First-principles data

Task: estimate the PBEsol result for ordered Ta1.6Nb0.4C (No. 2).
Answer: DOS within ~0.4 eV of E_F 0.324 states/eV per atom

Q: What does PBEsol give for Bi2SSe2 (001) (No. 62) (5.8 Å thick layer)?
A: The surface energy is 0.37 J m-2.

Task: estimate the SevenNet-0 (machine-learned potential) result for the lithium barium bismuth antimonide Li2Ba2BiSb (No. 74).
Answer: atomic volume 31.8 A^3/atom

Task: estimate the PBEsol result for a (110) slab of PdCd intermetallic (approx. thickness 11 Å, Ag instead of the outermost Cd) (remark: doubtful).
Answer: DOS within ~0.2 eV of E_F 0.328 states/eV per atom

Task: estimate the HISS result for Cd_Ag in silver copper iron oxide AgCuFe2O4 (No. 187) (sublattice concentration 1/4).
Answer: calculated width of the largest electronic gap close to E_F 1.163 eV, calculated electronic gap between occupied and empty levels 0.000 eV, net spin magnetic moment per cell 39 Bohr magnetons and maximum atom-resolved spin moment 4.236 Bohr magnetons

Q: What does r2SCAN give for the (0001) surface of Mg2RuIn (P63/mmc) (8.3 Å film)?
A: The average distance from each atom to its closest neighbor is 2.723 Å, the height difference between the highest and lowest nuclei in the film is 6.894 Å and the smallest interatomic separation is 2.668 Å.

Task: estimate the PET-OMat-S (machine-learned potential) result for WFe5Al4 intermetallic (No. 123) (remark: without LO-TO splitting).
Answer: highest optical phonon frequency at Γ 345 cm⁻¹

Task: estimate the SevenNet-0+D3(BJ) (machine-learned potential) result for Cd_Sc (site 2 of 2) in BiSc2SbTe6 (No. 1) (sublattice concentration 1/6).
Answer: energy of substitution 2.48 eV

Q: What does HSE06 give for Ca2Mg4Zn intermetallic (No. 166) (remark: doubtful: it includes the strain energy of another functional's geometry)?
A: The formation energy per atom is -0.05 eV per atom.

Task: estimate the PET-OMat-S (machine-learned potential) result for neutral V_Hf in hafnium chromium silicide Hf2CrSi2 (No. 127) (30-atom supercell, elemental reference states).
Answer: formation energy 3.41 eV

Q: What does HSE06 give for a (110) film of MgIr8 (about 12 Å thick ({100} on the underlying cubic axes))?
A: The E_vac − E_F is 5.45 eV.

Task: estimate the HSE06 result for AuFrI2Cl (No. 139).
Answer: calculated bandgap energy 1.35 eV

Task: estimate the PBEsol result for Ge_As (next to 2 As and 8 V) in vanadium arsenide V5As3 (No. 15) (sublattice concentration 1/12) (remark: doubtful: the average over energy may be far from the value at the Fermi level itself, and can even change the other way).
Answer: DOS within ~0.4 eV of E_F 0.757 states/eV per atom

Task: estimate the PBEsol result for Au_Pt (next to 8 Pt and 4 V) in TiVPt6 intermetallic (No. 123) (sublattice concentration 1/24).
Answer: DOS within ~0.4 eV of E_F 0.838 states/eV per atom, spin polarization near E_F 58.36 %, net spin magnetic moment per cell 6.101 Bohr magnetons and maximum atom-resolved spin moment 1.520 Bohr magnetons

Task: estimate the r2SCAN result for Ag2In3 (C2/m).
Answer: formation energy per atom 0.00 eV per atom

Task: estimate the PBEsol result for a (10-10) slab of chromium palladium phosphide CrPdP (No. 189) (21.9 Å thick layer).
Answer: net magnetic moment μ 1.02 Bohr magnetons per atom

Task: estimate the rev-vdW-DF2 result for neutral Vac_V in V6IrAl intermetallic (No. 200) (32 atoms/cell).
Answer: DOS within ~0.4 eV of E_F 0.992 states/eV per atom

Task: estimate the WC result for HfGeO4 (No. 113).
Answer: harmonic average of the effective mass of holes over crystal directions 1.953 m_0

Q: What does PBEsol give for Sr2WO5 (C2)?
A: The Hill shear modulus is 22.18 GPa, the VRH Young's modulus is 59.53 GPa, the maximum phonon frequency at Γ (simulation cell) is 823.7 cm⁻¹, the ν (Hill average) is 0.342, the longitudinal wave velocity of the polycrystalline aggregate is 4.161 km/s and the polycrystalline transverse sound velocity is 2.039 km/s.

Q: What does GAM give for Bi substituting for Te (site 3 of 8) in HfZr2PtTe8 (P3m1) (1 in 32) (remark: doubtful)?
A: The DOS within ~0.4 eV of E_F is 0.312 states/eV per atom.

Q: What does HSE06 give for a neutral Se interstitial in NaCr5Se8 (C2/m) (28-atom cell, from the pure elements) (remark: doubtful: it includes the strain energy of another functional's geometry)?
A: The formation energy is 1.36 eV.

Q: What does HSE06 give for the cesium rubidium potassium antimonide Cs3RbK2Sb2 (No. 156)?
A: The calculated width of the largest electronic gap close to E_F is 0.767 eV and the calculated electronic gap between occupied and empty levels is 0.767 eV.

Q: What does LDA give for AlGaNAs (100) (No. 31) (13.9 Å thick layer) (remark: doubtful: it includes the strain energy of another functional's geometry)?
A: The surface energy is 0.79 J m-2.

Task: estimate the LDA result for U2AsN2 (11-20) (No. 164) (3.8 Å thick layer).
Answer: surface energy 1.75 J m-2

Q: What does r2SCAN give for Sr2Ca2SbBiO (100) (No. 107) (4.8 Å thick layer)?
A: The EA is 2.32 eV.

Q: What does r2SCAN give for ordered Hg0.5Mg0.5Se (No. 122)?
A: The K_0 is 49 GPa.

Task: estimate the r2SCAN result for Cl substituting for O (next to 3 Lu) in Y2LuScO6 (P-6m2) (1 in 18) (remark: doubtful).
Answer: energy of substitution 6.00 eV

Task: estimate the r2SCAN result for AuV4C2S (No. 187).
Answer: DOS within ~0.4 eV of E_F 0.634 states/eV per atom

Q: What does r2SCAN give for the sodium magnesium copper fluoride NaMgCuF6 (No. 149) (remark: doubtful)?
A: The harmonic average of the effective mass of holes over crystal directions is 6.678 m_0.

Task: estimate the r2SCAN result for a (100) slab of potassium nickel oxide K3NiO2 (No. 136) (9.0 Å thick layer).
Answer: ionisation energy 1.82 eV

Task: estimate the rMS-RPBEl result for In_Ga (5-fold site) in LaGa6 intermetallic (No. 125) (sublattice concentration 1/24) (remark: doubtful: it includes the strain energy of another functional's geometry).
Answer: energy of substitution 0.24 eV

Task: estimate the HSE12s result for a (110) slab of silver copper fluoride Ag2Cu3F8 (No. 12) (15.3 Å thick layer) (remark: doubtful: the cells may differ in a second way, such as a distortion that only some of them made, so their differences needn't come from the stated change).
Answer: calculated bandgap energy 4.19 eV